MgCd2Sc6In3 (C2/m)
functional: mBEEF
volume: 22 Å³/atom

W3MoSe6Te2 (Pmm2)
functional: r2SCAN+D3(BJ)
volume: 22 Å³/atom

Rb2Pb2AsP (R3m)
functional: r2SCAN50
theoretical E_gap: 2.0 eV

intermetallic Ti3TaCu3 (R3m)
functional: SevenNet-0 (machine-learned potential)
formation energy: 0.0 eV atom⁻¹